We ran DFT-r2SCAN on Pd5SnSe (P4/mmm, tetragonal) and found that its lattice constant a is 4.104 Å and its lattice constant c is 6.935 Å.
When perovskite LiNiH3 is calculated with DFT-PBEsol, the lattice constant a is 3.209 Å.